compound  case  functional  remark  result
strained Si0.5Ge0.5(001)-(2×1):H, lattice-matched in plane to Si (strain −2.0%)  reaction SiH4(g) + H* → SiH3* + H2(g) (exchange with a surface group; the molecule's Si atom gives one of its own H atoms to the leaving group, and takes the surface's) at a surface Si atom, 2.36 nm² cell  r2SCAN+rVV10  one random arrangement of the alloy  Si-Si distance at the transition state (a bond that the reaction forms) 3.64 Å; Si-H distance at the transition state (a bond that the reaction forms) 2.84 Å; H-H distance at the transition state (a bond that the reaction forms) 1.15 Å; Si-H distance at the transition state (a bond that the reaction breaks, shortest of 3) 1.50 Å; Si-H distance at the transition state (a bond that the reaction breaks, longest of 3) 1.65 Å; lower bound on the transition state's imaginary frequency 1056 cm-1
NH overlayer on the Al-terminated (110) face of γ-TiAl  1.37 nm² cell  RPBE//rev-vdW-DF2  not checked against measurements; the surface itself rearranges  mean formation energy per adsorbate (13.1 per nm², against NH3(g) and H2(g)) -0.32 eV; mean formation energy per adsorbate (17.5 per nm², against NH3(g) and H2(g)) -0.17 eV
cyclo[C(CH(CH3)2)CH2CH2CH(CH3)CH2CH2]* → cyclo[C(CH(CH3)2)CH2CH2CH(CH3)CH2CH]* + H* on Ru(0001)  -  rev-vdW-DF2  not checked against measurements  reaction energy (each species adsorbed separately) -0.78 eV
gas-phase conversion of Ir(CH2CHCH2)(CO)3 to Ir(CH3O)(CO)3 via protonolysis by CH3OH with release of CH3CHCH2  -  r2SCAN-D4//ωB97X-D3(BJ)  the same calculation in ωB97M-V missed its lab check on activation energies  activation enthalpy at 298 K (from separated reactants, singlet path) 46.2 kJ/mol